First-principles data

When Si2H6 adsorbed on dehydrated amorphous SiO2 with 1.4 free OH groups per nm² and strained, exposed Si atoms (supercell area of 1.45 nm²) is calculated with transition-state theory on optB88-vdW//r²SCAN+rVV10 (remark: not checked against measurements; a lower, reacted state exists; one patch of a glass that a learned potential made; the slab has a lower form), the Arrhenius activation energy of molecular desorption at 250 °C is 0.56 eV, the log10[k_des,mol (s⁻¹)] at 150 °C is 8.9, the log10[k_des,mol (s⁻¹)] at 250 °C is 10.2, the log10[k_des,mol (s⁻¹)] at 350 °C is 11.1 and the log10[k_des,mol (s⁻¹)] at 450 °C is 11.7.
When bis(acetylacetonato)dicarbonylruthenium adsorbed on bare W(110) (1.48 nm² cell) is calculated with transition-state theory on rev-vdW-DF2//r²SCAN+rVV10 (remark: this method missed its lab check on desorption; crowded by its periodic images; the adsorbed molecule has a nearly broken bond), the Arrhenius activation energy of molecular desorption at 250 °C is 5.32 eV, the log10[k_des,mol (s⁻¹)] at 150 °C is -40.7, the log10[k_des,mol (s⁻¹)] at 250 °C is -28.5, the log10[k_des,mol (s⁻¹)] at 350 °C is -20.3 and the log10[k_des,mol (s⁻¹)] at 450 °C is -14.4.
When bis(ethylcyclopentadienyl)ruthenium adsorbed on a full inhibitor layer of pyridine (bound by pyridine → pyridine*; 2.5 per nm²), less one molecule per cell, on clean (0001) facet of Ru (supercell area of 1.57 nm²) is calculated with transition-state theory on r²SCAN+rVV10 (remark: not checked against measurements; with estimated vibrations), the Arrhenius activation energy of molecular desorption at 250 °C is 1.15 eV, the log10(A_des / s⁻¹) for molecular desorption at 250 °C is 18.2, the log10[k_des,mol (s⁻¹)] at 150 °C is 4.5, the log10[k_des,mol (s⁻¹)] at 250 °C is 7.1 and the log10[k_des,mol (s⁻¹)] at 350 °C is 8.9.